Simulation summary

the elementary step HI_ad → H_ad + I_ad on the Mo(110) surface in the presence of 3.6 coadsorbed PF₃ per nm² (simulation cell of 1.12 nm² in the surface plane) was studied in optB88-vdW//rev-vdW-DF2 (remark: not checked against measurements), where its surface reaction energy ΔE, each adsorbate in its own cell equals -2.36 eV. An O atom (bonded to 1 In, 1 Ga and 1 Zn; 3.41 Å from the defect) at interstitial H (charge -1; as a hydroxyl; nearest metals Ga at 2.3 Å, Zn at 2.6 Å, In at 2.7 Å, Ga at 2.7 Å and Ga at 3.0 Å) in amorphous In-Ga-Zn oxide (In:Ga:Zn = 3:2:1) was studied in r2SCAN meta-GGA (remark: not checked against measurements; a learned potential made the glass; it may ionize in a larger cell; metals trap two of the electrons, and in HSE06 such forms are almost never as stable as charge +1; without the cell's charged background, about 0.2 eV higher per unit of positive charge; with the core hole its sign may differ), where its O 1s binding energy shift in the initial-state approximation, relative to the O mean in the pristine film equals -0.24 eV and its O 1s binding energy shift without final-state effects, relative to the same atom in the absence of the defect equals -0.64 eV. The band of the bend of OH bonded to Si (one mode per cell) at the reacting site after the step O-Hf(C5H5)(NMe2)(OH)* + H2O → O-Hf(C5H5)(OH)2* + HNMe2 (earlier: HfCp(NMe2)3 binds at O-H and loses NMe2 as HNMe2, then H2O replaces the grafted group's NMe2 with OH, releasing HNMe2) on hydroxylated (101) face of α-cristobalite SiO₂ with 4.9 OH nm⁻² present as single silanols (lateral cell size 1.6 nm²) was studied in DFT (PBEsol) (remark: such values missed their lab check in r2SCAN+rVV10; the product may have lower forms), where its harmonic normal-mode frequency equals 1112 1/cm. Within r2SCAN+rVV10 on rev-vdW-DF2 geometries, an ordered monolayer of the aminosilane C22H49NSi (O-H* + R-SiMe2(NMe2) → O-SiMe2R* + HNMe2, R = octadecyl) on hydroxylated alpha-phase Al₂O₃ (11̄02) carrying terminal OH at 4.1 nm⁻² and bridging OH at 4.1 nm⁻² (grafting density 2.05 molecules/nm², 1 per simulation cell) (remark: this kind of calculation missed its lab check; such changes were mostly too negative) is found to have a work function shift ΔΦ on coating (vacuum-level step, excluding band bending) of 0.10 eV. Within r2SCAN ΔSCF on r2SCAN+rVV10 geometries, a C atom (in C4H10O2Sb; bonded to 2 H, O and C; one of 2 alike) of the adsorbed product of the step N-H* + Sb(OEt)3 → N-Sb(OEt)2* + EtOH on β-Si₃N₄(0001) termination carrying 6.0 NH₂ + 6.0 NH per nm² (adsorbed at a surface density of 0.67 × 10¹⁴ per cm²) (remark: not checked against measurements; the product may have lower forms) is found to have an initial-state part of the C 1s shift (relative to C bonded to 2 H, O and C in gaseous Sb(OEt)3) of -0.69 eV. Within r2SCAN ΔSCF on r2SCAN+rVV10 geometries, a surface W atom (bonded to 10 W, and to O of the adsorbate; level with the adsorbate-free surface's top heavy atom; one of 2 alike) beside the adsorbed product of the step H2O → OH* + H* (H2O dissociates at a bond to H) on adsorbate-free W(110) (adsorbed at a surface density of 0.88 × 10¹⁴ per cm²) (remark: its lab check passed, but had no case like this; the product may have lower forms) is found to have a W 4f7/2 core-level binding energy relative to EF (calibrated against one experimental peak) of 31.27 eV, a W 4f7/2 binding energy shift relative to the substrate peak of -0.12 eV, a W 4f7/2 initial-state shift vs. the substrate line of 0.05 eV and a relaxation contribution to the W 4f7/2 chemical shift with respect to the substrate peak of -0.17 eV. The reaction H2S(g) → SH* + H* (dissociative adsorption; SH goes to the Ga atom and H to the As atom) at two top atoms that face each other across a trough (bare Ga and bare As) on adsorbate-free GaAs(110) (1.35 nm² slab cell) was studied in r2SCAN+rVV10, where its zero-point vibrational contribution to the activation energy out of the adsorbed precursor state equals -0.09 eV, its zero-point energy correction to the transition-state energy relative to the separated reactants equals -0.02 eV, its zero-point energy correction to the adsorption energy before reaction equals 0.07 eV and its ZPE(product) − ZPE(separated reactants) equals 0.04 eV. a wurtzite-type Al₀.₆₇Sc₀.₃₃N(0001) capacitor with Ti-terminated TiN(111) electrodes at zero bias (8 cation planes thick, ordered alloy with zigzag chains of the rarer cation, rock-salt TiN strained to fit the film, single domain, with Si in place of all the outermost cations at its top interface, polarized toward the top interface) was studied in r2SCAN+rVV10 (remark: the same calculation in HSE06 missed its lab check; the electrode is strained by up to 5.6%), where its conduction-band offset from the electrode Fermi level (P away from the interface) equals 0.65 eV, its electron SBH at the interface on the head side of the polarization vector equals 1.90 eV, its φBp at the interface where P points from the electrode into the film equals 2.66 eV and its EF − EV at the interface that the polarisation points towards equals 1.41 eV. Sr_Si in Si (charge state +1, 1 unpaired electron, off-center Sr, free-carrier scattering neglected) was studied in PBEsol (partly with r2SCAN force constants) + T-matrix and Boltzmann transport (remark: the same calculation in r2SCAN missed its lab check on dopants that give free carriers; leaves out scattering by the defect's spin or reorientation; rough, as its spin state depends on the k-points; rough, as an atom is too loosely held to be harmonic; rough, as it relaxed to another structure than r2SCAN's; that move may be an artifact of one k-point; sensitive to a small gap between the defect's levels), where its κ_lat(300 K) at a defect concentration of 1×10¹⁷ cm⁻³ equals 126 W m⁻¹ K⁻¹, its lattice thermal conductivity (LTC) with 1 × 10^18 defects/cm^3 at T = 300 K equals 112 W m⁻¹ K⁻¹, its phonon contribution to the thermal conductivity at 300 K with 1 × 10¹⁹ defects per cm³ equals 75.1 W m⁻¹ K⁻¹ and its κ_latt(300 K) at a defect concentration of 1×10²⁰ cm⁻³ equals 27.4 W m⁻¹ K⁻¹. Within r2SCAN+rVV10, a surface O atom (bonded to 2 Hf, and to Hf of the adsorbate; 0.1 Å below the adsorbate-free surface's top heavy atom) beside the adsorbed product of the step O-H* + (O)2HfCl2* → (O)3HfCl* + HCl (earlier: HfCl4 binds at O-H and loses Cl as HCl, then the grafted group loses Cl as HCl to another O-H) on OH-terminated m-HfO₂(001) (7.6 bridging OH nm⁻²) (adsorbed at a surface density of 0.95 × 10¹⁴ per cm²) (remark: the product may have lower forms) is found to have a smallest bond length d(O–Hf) of 2.04 angstrom, a maximum O–Hf bond length of 2.12 angstrom and a surface–adsorbate O–Hf bond length of 2.07 angstrom. Within r2SCAN meta-GGA, a Zn atom (neighbours O at 1.95, 1.99, 2.01 and 2.01 Å; nearest metal In at 3.07 Å; 2.89 Å from the defect) at an O vacancy (charge +2; the missing O was bonded to 2 In and 1 Ga; nearest metals In at 1.4 Å, In at 2.5 Å, Zn at 2.9 Å, Ga at 3.0 Å and Zn at 3.3 Å) in amorphous oxide with a metal composition of In:Ga:Zn = 5:1:3 (remark: such values missed their lab check; a learned potential made the glass; includes a lasting rearrangement of the glass) is found to have an electric quadrupole interaction constant C_Q(⁶⁷Zn) of -13.3 MHz and an electric-field-gradient (EFG) asymmetry η of 0.64. A Zn atom (bonded to 5 O; 3.98 Å from the defect) at an O vacancy (charge 0; the missing O was bonded to 2 In, 1 Ga and 1 Zn; nearest metals Zn at 1.6 Å, Ga at 1.7 Å, In at 2.4 Å, In at 2.6 Å and In at 3.5 Å) in amorphous In-Ga-Zn oxide (In:Ga:Zn = 2:3:1) was studied in r2SCAN meta-GGA (remark: such values missed their lab check; a learned potential made the glass), where its electric quadrupole interaction constant C_Q(⁶⁷Zn) equals 37.3 MHz and its electric-field-gradient (EFG) asymmetry η equals 0.33. Within DD-r2SCAN, Sn on In's site next to a vacancy of In in bixbyite In2O3 (Ia-3) (on the In site with 6 O neighbours at a mean 2.18 Å and the In site with 6 O neighbours at a mean 2.19 Å, net spin 1 μB at charge -1 and 0 μB at charge -2, in a metastable form at charge -2) (remark: one charge is never the lowest (negative U); such values missed their lab check) is found to have a vertical optical emission energy, conduction band to defect, charge -1 before capture of 0.14 eV and a vertical photoionisation energy for electron release from charge state -2 of 2.39 eV. Within rev-vdW-DF2, the band of the in-plane vibration of H bonded to three Ru (mixed with the up-and-down vibration of H bonded to three Ru; the higher in wavenumber of 2 such; one mode per cell) at the reacting site after the step C5H5* → C5H4* + H* (earlier: Cp is adsorbed alone) on bare Ru(0001) (1.0 nm² cell) (remark: such values missed their lab check in r2SCAN+rVV10; the product may have lower forms) is found to have a harmonic normal-mode frequency of 792 1/cm. Within ωB97M-V/SMD//B3LYP-D4 with 12 explicit outer waters plus a DLPNO-CCSD(T) correction found without them, the reaction [Co(H₂O)₆]³⁺ + Br⁻ ⇌ [CoBr(H₂O)₅]²⁺ + H₂O in aqueous solution (remark: the same calculation in ωB97M-V/SMD missed its lab check; the method's mean absolute error on like measurements is 2.3 log units; a large T1 diagnostic; a species may have a lower form) is found to have a log10 K_assoc at T = 25 °C of 5.1. Within DFT (PBEsol), randomly distributed substitutional F on Si sites in NiSi₂ (Fm3̄m, cubic) (concentration 4% on the silicon sublattice, 2.9 per 100 sites overall) (remark: many defects may have changed form on relaxing; not fully relaxed) is found to have a smallest nearest-neighbour separation between fluorine atoms of 2.31 angstrom, a smallest separation between any fluorine atom and its nearest nickel neighbour of 1.94 angstrom, a smallest separation between any fluorine atom and its nearest silicon neighbour of 1.67 angstrom, a smallest nearest-neighbour separation between nickel atoms of 3.51 angstrom, a smallest separation between any nickel atom and its nearest silicon neighbour of 2.15 angstrom and a smallest nearest-neighbour separation between silicon atoms of 2.48 angstrom. Within r2SCAN meta-GGA, GaAlAs2 (P-4m2) with Si on 12.5% of the Ga sites (1.4×10²¹ cm⁻³) (ordered alloy, periodic array of neutral dopants, at the undoped r2SCAN lattice, no spin-orbit coupling) (remark: the same calculation in HSE06 missed its lab check) is found to have a calculated doping-induced band gap change between the host-like band edges of -0.097 eV. Within r2SCAN+rVV10, a near-interface oxygen vacancy in the a-Al₂O₃/SnO(001) stack (2.8 Å deep in SnO, measured from interface 2, 4-fold coordinated by Sn) (remark: one site in one model; one charge is only metastable; the same calculation in HSE06 missed its lab check) is found to have a thermodynamic charge transition level ε(+1/0) referenced to the SnO valence band maximum of -0.19 eV. Within HSE06 hybrid DFT, the (Mg_Al–Mg_Al) defect complex in AlN (charge 0, spin 1, about Cs symmetry, nucleus: Mg with 4 N at 1.97 to 2.29 Å, part of the defect, 2.02 Å from the atom with the most spin) (remark: the isotropic part lacks core polarization) is found to have a ²⁵Mg principal hyperfine coupling constant of smallest magnitude of 4.93 MHz, a ²⁵Mg A-tensor eigenvalue ranked second by absolute value of 7.03 MHz and a ²⁵Mg principal hyperfine coupling constant of largest magnitude of 7.91 MHz. Re_Mo in Mo₃Si (Pm3̄n, cubic) was studied in r2SCAN meta-GGA (remark: not checked against measurements), where its defect formation energy of dissolved Re, chemical potentials fixed by bulk Re and bulk Mo equals 0.42 eV. a free-standing (011) slab of nonpolar orthorhombic (Pbcn) Hf₀.₅Zr₀.₅O₂ with 8 cation layers (indexed using lattice parameters 4.9, 5.7 and 5.2 Å, alternating planes of hafnium and zirconium, uptake of 2 H₂O per 38 Å² cell on each face) was studied in r2SCAN+rVV10 (remark: not checked against measurements), where its energy of the parent bulk crystal relative to the bulk monoclinic (P21/c) phase equals 131.9 meV per cation. H on O's site in a stack of amorphous HfO2 between Ru(0001) electrodes (9.0 Å from the electrode's outer plane at interface 1, in the amorphous HfO2, at a site bonded to 3 Hf, 10.5×10¹³ per cm²) was studied in HSE06 hybrid DFT (remark: one site in one model; includes another atom's leaving its site; run without spin), where its defect charge state with EF aligned to the electrode Fermi level equals 3 e, its electrons donated by the defect to the electrode (Bader) equals 1.16, its shortest interatomic distance from the H atom to a bonded neighbor, O equals 0.990 angstrom and its charge state of the H atom by Bader charge partitioning equals 0.62 e. Within G₀W₀@r2SCAN + r2SCAN relaxation energies, a manganese dopant on a cerium site in ceria (CeO2) (remark: less sure for a partly filled d or f shell; r2SCAN misplaces the host's 4f levels; a charge may not be stable; the host's gap may be too narrow; not converged with the cell's size; not checked against measurements) is found to have a (+3/+2) triple donor level above the valence band of 0.43 eV. An O vacancy (charge +2) in amorphous In-Zn mixed oxide with a molar In-to-Zn ratio of 5:1 was studied in r2SCAN meta-GGA (remark: not checked against measurements; a learned potential made the glass; with the core hole its sign may differ; some sites aren't minima in HSE06; some sites include a lasting rearrangement of the glass), where its 1σ of the initial-state O 1s ΔBE across 34 sites (mean over O within 4 Å of the defect, vs. the same atoms without the defect) equals 0.13 eV. a free-standing (001) film of 6 cation layers cut from polar orthorhombic (Pca21) Hf0.5Zr0.5O2 (polar axis c, Hf and Zr in alternate planes, 1×2 cell, with 2 × (OH⁻ added on the positive face and H⁺ added on the negative face), doped with 1 Zn for Hf and 1 O vacancy per 53 Å² cell, dopants in the outermost cation layer at the polarization's positive face) was studied in LDA on r2SCAN+rVV10 geometries (remark: not checked against measurements; the doped film is only metastable), where its E_sol (wurtzite ZnO consumed, monoclinic HfO₂ released) equals 0.421 eV per Zn. The band of the Si-H stretch of SiH2 bonded to C and Si (2 modes per cell) at the reacting site after the step SiH3CH3(g) → SiH2CH3* + H* (at the two atoms of one dimer (bare Si and bare Si)) on 2×1 reconstruction of clean Si₀.₅Ge₀.₅(001) (lateral cell size 2.5 nm²) was studied in r2SCAN+rVV10 (remark: not checked against measurements; the product may have lower forms), where its IR intensity per cell with the field normal to the surface equals 19 km/mol. Within ωB97M-V with measured sublimation enthalpies and rev-vdW-DF2's formation energy of the solid, the reaction CoH(PF₃)₄(g) + 2/3 Si₃H₈(g) → CoSi₂(s) + 4 PF₃(g) + 19/6 H₂(g), per CoH(PF₃)₄ consumed (remark: this method missed its lab check) is found to have an enthalpy change of the reaction at 298 K of -1.13 eV. Within HSE06 hybrid DFT, the (N_O–Y_Zr) defect complex in ZrSiO₄ (I4₁/amd, tetragonal) (charge 0, spin 1, about Cs symmetry, nucleus: O with 1 Si at 1.62 Å, 1 Zr at 2.20 Å and 1 Y at 2.27 Å, 2.7 Å from the atom with the most spin) is found to have an isotropic ¹⁷O hyperfine constant A_iso of -4.58 MHz, an anisotropic ¹⁷O hyperfine coupling constant b (A∥ = a + 2b) of -1.55 MHz, a ¹⁷O CQ of -2.96 MHz, an EFG asymmetry (Vxx − Vyy)/Vzz of 0.77, a spin-up minus spin-down electron count in the atom's Voronoi cell of 0.018 electrons and an integrated s spin density inside the atomic PAW sphere of 0.001 electrons. Within r2SCAN+rVV10, the band of the O-H stretch of OH bonded to Ga and In (2 modes per cell) at the reacting site before the step O-H* + AlMe3 → O-AlMe2* + CH4 on amorphous InGaZnO4 with 6.9 OH per nm² (1.2 nm² cell) (remark: such values missed their lab check in r2SCAN+rVV10; one small patch, and a learned potential made the glass) is found to have an intensity-weighted band center in the harmonic approximation of 3788 1/cm, an anharmonic frequency (Morse estimate) of 3602 1/cm and a harmonic wavenumber after deuteration (H → D) of 2758 1/cm. Within r2SCAN+rVV10, one triplet O2 molecule in TiSi₂O₆ in the amorphous state (at one cell's bottleneck, in a ring of 3 Ti, 4 Si and 7 O atoms, centred 1.98 Å from the nearest atom of the undisturbed glass, closest contact O to O 2.39 Å, at the transition state) (remark: a learned potential made the glass; the search can miss sites where the gas takes an electron or reacts) is found to have a maximum guest harmonic frequency in the frozen-host approximation of 1620 1/cm, a rigid-host harmonic frequency ω of guest mode 2 (in descending order of frequency) of 280 1/cm, a harmonic vibrational frequency of the guest's 3rd highest mode with the glass atoms frozen of 220 1/cm, a rigid-host harmonic frequency ω of guest mode 4 (in descending order of frequency) of 140 1/cm and a rigid-host harmonic frequency ω of guest mode 5 (in descending order of frequency) of 100 1/cm. Within PBEsol on HSE06 geometries, the (F_O–Ga_Zr) defect complex in monoclinic ZrO₂ (charge +1, spin 1/2, on the O site with 3 Zr at a mean 2.09 Å, about C1 symmetry, nucleus: F with 2 Zr at 2.10 to 2.12 Å and 1 Ga at 2.40 Å, part of the defect, 2.78 Å from the atom with the most spin) (remark: a lower, rearranged state exists) is found to have a spin-up minus spin-down electron count in the atom's Voronoi cell of 0.000 electrons. Within r2SCAN meta-GGA, an O atom (bonded to 2 In and 1 Ga; 3.80 Å from the defect) at an O vacancy holding two H (charge 0; as two H on metals; the missing O was bonded to 3 In; nearest metals In at 2.1 Å, In at 2.2 Å, In at 2.2 Å, In at 3.0 Å and In at 3.4 Å) in amorphous oxide with a metal composition of In:Ga:Zn = 4:1:1 (remark: such values missed their lab check; a learned potential made the glass) is found to have an electric quadrupole coupling constant C_Q of the O-17 nucleus of 4.39 MHz and an electric-field-gradient (EFG) asymmetry η of 0.69.